crystal; system; theory; remark; result
Mg at the Σ5 (310)[001] symmetric tilt grain boundary in fcc Rh; one solute atom per 0.91 nm²; r²SCAN; only its sign was checked against measurements; "change in Griffith work of interfacial separation per solute atom (Rice-Wang, negative if embrittling), solute kept at the site where cleavage finds it -0.19 eV; ΔW_sep (solute at its as-cleaved surface site) -0.03 J m-2"
Ga at the Σ9 (221)[1-10] symmetric tilt grain boundary in fcc Cu; one solute atom per 0.77 nm²; r²SCAN; only its sign was checked against measurements; "ΔW_sep per solute atom (Rice-Wang), solute at the most stable site of either fracture surface, negative for embrittlement -0.37 eV; change in work of separation per unit area (solute at its most stable site on either fracture surface) -0.08 J m-2"
Mn_Si substitutional defect at the Σ5 (310)[001] symmetric tilt GB in CoSi2 (fluorite); areal solute density 1/0.89 nm⁻²; RPBE; "not checked against measurements; the fracture surfaces are metastable; the host has moments that may be an artifact"; change in Griffith work of interfacial separation per solute atom (Rice-Wang, negative if embrittling), solute kept at the site where cleavage finds it -0.05 eV
S at the Ru(0001)/TiN(001) coincidence interface; A = 1.01 nm² per solute, coincidence lattice of 16:11 surface meshes, azimuthal rotation 4.3°, TiN strained by 3.1% and -0.2%; RPBE; "the same calculation in r2SCAN missed its lab check; an idealized interface, with no sites tried inside the TiN"; Rice-Wang ΔW_sep per solute, solute retained on the cleaved TiN surface (< 0 embrittling) -0.43 eV